Calculated properties

[r2SCAN on HSE06 geometries] 3C-SiC, (Vac_Si–Hᵢ) defect complex, 3C polytype, charge -1, spin 1, about C3v symmetry, nucleus: Si with 4 C at 1.83 to 1.91 Å, 1.83 Å from the atom with the most spin, mean of 6 alike: atomic spin population (Voronoi partitioning) = 0.006 electrons
[DD-PBE0 on HSE06 geometries] diamond cubic Si in Fd-3m, (B_Si–Siᵢ) defect complex, charge 0, spin 1/2, about Cs symmetry, nucleus: Si with 1 B at 2.02 Å and 3 Si at 2.35 to 2.38 Å, 2.02 Å from the atom with the most spin (remark: this charge is never the stable one): atomic spin population (Voronoi partitioning) = 0.014 electrons
[DD-PBE0 on HSE06 geometries] monoclinic HfO₂, Wᵢ, charge -3, spin 1/2, about C1 symmetry, nucleus: W with 4 O at 2.09 to 2.23 Å and 6 Hf at 2.57 to 2.75 Å, part of the defect and with the most spin (remark: this charge is never the stable one): atomic spin population (Voronoi partitioning) = 0.449 electrons